DFT results

face-centered cubic Ag, (111) facet, 7.2 Å thick layer; PET-MAD-S 1.6 (machine-learned potential); surface energy: 0.94 J/m²; vs experimental value: Ag (Fm-3m): mean surface energy 1.14 J/m² (crystal-vapour)